DFT results

When gaseous CuH(dmap)⁺ (singlet, rearranged, cation of: (1-dimethylamino-2-propoxo)hydridocopper) is calculated with ωB97X-D3(BJ), the minimum internuclear distance r_min(Cu–H) is 2.820 Å, the Cu–O distance is 2.062 Å and the Cu–N distance is 2.019 Å.

When gaseous CuH(hfac)⁺ (singlet, rearranged, cation of: (hexafluoroacetylacetonato)hydridocopper) is calculated with ωB97X-D3(BJ), the minimum internuclear distance r_min(Cu–H) is 2.843 Å and the minimum internuclear distance r_min(Cu–O) is 1.972 Å.